DFT-HSE06 gives a rubidium dopant on a potassium site in orthorhombic K$_{2}$Te$_{3}$ (potassium tritelluride) (space group Pnma, No. 62) (1 out of 24) a calculated widest gap in the density of states around E$_{F}$ of 1.355 eV and a calculated highest occupied to lowest unoccupied eigenvalue gap of 1.355 eV.